Calculated properties

Formula  System  Method  Remark  Result
a free-standing (100) film of 6 cation layers cut from polar orthorhombic (Pca21) Hf0.5Zr0.5O2  polar axis c, Hf and Zr in alternate planes, with 1 NH3 taken up on each face per 26 Å² cell  r2SCAN+rVV10  not checked against measurements; the bare film is only metastable  energy of adsorption on the initially bare film, per NH₃ (negative when energetically favoured) -1.356 eV
an adatom of Ti on free-standing monolayer MoS2 (2H) under 2% biaxial tension  -  rev-vdW-DF2  not checked against measurements  binding energy of the free neutral atom to the sheet (positive if bound) 3.71 eV
wurtzite AlN  pair made of a substitutional O impurity at the N site and a substitutional Y impurity at the Al site, charge state -1  r²SCAN  such values missed their lab check, which had only other elements  mean initial-state Al 2p binding energy shift of 2 atoms at 2.2 Å from the defect centre, relative to the pristine crystal -0.20 eV; initial-state Al 2p core-level binding energy shift relative to the pristine crystal for an atom 2.5 Å from the defect center -1.18 eV; initial-state Al 2p core-level binding energy shift relative to the pristine crystal for an atom 2.6 Å from the defect center -0.48 eV; mean initial-state Al 2p binding energy shift of 2 atoms at 3.7 Å from the defect centre, relative to the pristine crystal -0.48 eV; initial-state Al 2p core-level binding energy shift relative to the pristine crystal for an atom 4.1 Å from the defect center -0.63 eV
water-induced Si–N bond scission in aqueous SiF₃-N(CH₃)SiH₃ (a molecular model of SiCN)  associative mechanism, in pure water, 3 extra water molecules treated explicitly  PBE0-D3(BJ)/SMD//B3LYP-D4  this method missed its lab check; the change with temperature is unreliable; ωB97M-V's Si-N barriers are far below those from measured etch rates  lg(k/s⁻¹) per bond from Eyring theory in pure H2O at 80 °C 4.8; lg(k/s⁻¹) per bond from Eyring theory in pure H2O at 160 °C 4.8
SiH₃CH₃* → CH₃* + SiH₃* on the Mo/Si-terminated tetragonal MoSi₂(110) surface  -  r2SCAN+rVV10//rev-vdW-DF2  not checked against measurements  Δ_rE for separately adsorbed species 0.61 eV
amorphous ternary oxide containing gallium and zinc in a mole ratio of 5 to 1  O atom (bonded to 2 Ga and 1 Zn; 3.02 Å from the defect) at an O vacancy (charge 0; the missing O was bonded to 3 Ga; nearest metals Ga at 1.5 Å, Ga at 1.5 Å, Ga at 2.4 Å, Ga at 2.9 Å and Ga at 3.3 Å)  r²SCAN  not checked against measurements; a learned potential made the glass; with the core hole its sign may differ  initial-state O 1s core-level shift (CLS) from the mean O binding energy in the defect-free film -0.30 eV; O 1s binding energy shift in the initial-state approximation, relative to the same atom without the defect -0.24 eV
4H-SiC  substitutional Al impurity at the C site, at the h site of C, total magnetic moment 1 μ_B for q = 0 and 0 μ_B for q = -1, metastable configuration for q = -1  HSE06  the same atoms are lower as another defect; such values missed their lab check  ΔE_rel at q = 0, initial geometry q = -1 0.36 eV; S_HR in charge state 0, from the geometry of charge state -1 5.2; accepting-mode phonon energy ħΩ for charge state 0, along the 0/-1 configuration coordinate 59 meV; ΔE_rel at q = -1, initial geometry q = 0 0.37 eV; S_HR in charge state -1, from the geometry of charge state 0 5.2; accepting-mode phonon energy ħΩ for charge state -1, along the 0/-1 configuration coordinate 62 meV
reaction Si3H8* → SiH3SiH2SiH2* + H* on Si-terminated PtSi(011) (axes b < a < c) precovered with 3.8 CH2CHCH2 per nm²  slab cell with a surface area of 1.58 nm²  harmonic transition-state theory on RPBE//rev-vdW-DF2  the saddle has no imaginary mode on a rigid slab; the reactant is unbound in this method, so this means little  log10 of the forward rate constant in s⁻¹ at 200 °C -4.0; log10 of the forward rate constant in s⁻¹ at 300 °C -1.4; log10 of the forward rate constant in s⁻¹ at 400 °C 0.4
4-cation-layer rutile (P42/mnm) SnO₂(110) slab in vacuum  double-sided adsorption, 4 HF per side per (2×1) cell of 43 Å²  r2SCAN+rVV10  not checked against measurements  average bond length in cation layer 1 from the surface (averaged over both surfaces) 2.053 Å; average bond length in cation layer 2 from the surface (averaged over both surfaces) 2.061 Å
Co_4 on hydroxylated m-HfO₂(1̄11) (2.3 terminal and 2.3 bridging OH groups per nm²)  most stable cluster geometry obtained, surface reaction not included  r2SCAN+rVV10  this method missed its lab check; rests on an intact structure that is metastable against reacting with the surface  E_(N−1) + E_1 − E_N (adsorbed clusters and isolated adatom) 1.19 eV
SiO₂(101) (α-cristobalite, 4.9 single silanols/nm²)  band of the Si-O stretch of OH bonded to Si (mixed with the bend of OH bonded to Si; motion of the slab's own bonds; the lower in wavenumber of 2 such; 2 modes per cell) at the reacting site after the step O-Hf(C5H5)(OH)2* + H2O → O-Hf(OH)3* + CpH (earlier: HfCp(NMe2)3 binds at O-H and loses NMe2 as HNMe2, then H2O replaces the grafted group's NMe2 with OH, releasing HNMe2 (twice)), 1.6 nm² per periodic cell  r2SCAN+rVV10  the product may have lower forms  bond length averaged over the stretching bonds 1.626 Å; Cartesian force constant of the bonded pair projected onto the bond axis 26.8 eV/Å²; proportion of the band due to the named motion 55 %
oxygen vacancy in amorphous Sn–Zn–O (Sn:Zn = 1:1)  mean over 3 sampled sites with 2 Sn + 2 Zn around O, Fermi level at the conduction band bottom, relative to ½O₂  HSE06  a learned potential made the glass; not checked against measurements; some of its traps are shallow in r2SCAN, and may ionise in a larger cell  E^f (q = 0) 3.60 eV
oxygen vacancy in amorphous In–Ga–O (In:Ga = 2:1)  realization no. 7 of the 180-atom cell  HSE06 (relaxed in HSE06) + transition-state theory with r2SCAN prefactors  a learned potential made the glass; not checked against measurements; corrected for the glass's own relaxation  log₁₀(D / cm² s⁻¹) in charge state +2 at 300 °C -12.3; log₁₀(D / cm² s⁻¹) in charge state +2 at 400 °C -10.6
cleavage of SiHCl₃* into SiCl₃* + H* on a CoSi₂(111) slab terminated by Si and pre-covered by 0.7 iPr-dad per nm²  1.49 nm² cell, iPr-dad: 1,4-diisopropyl-1,4-diazabutadiene  r2SCAN+rVV10//rev-vdW-DF2  the same calculation in rev-vdW-DF2 missed its lab check on clean surfaces' barriers; DFT didn't follow the whole path; the clean surface's cell may differ in width  difference in gas-referenced transition-state energy between the covered and clean surfaces (covered − clean) -0.31 eV
cubic Sc₂O₃  La interstitial migration, path: the lowest for long-range travel, charge +3  HSE06  not checked against measurements  migration energy ΔE_m 2.70 eV
alpha-AlF₃(112̄0)  reaction Al* + 3 F* + 3 HNMe2(g) → Al vacancy + Al(NMe2)3(g) + 3 HF(g) at a top Al atom (originally bonded to 5 F), 1.39 nm² slab cell  ωB97M-V//r2SCAN+rVV10  r2SCAN+rVV10 missed its lab check on which materials etch  overall reaction energy, normalised to the number of atoms removed 7.14 eV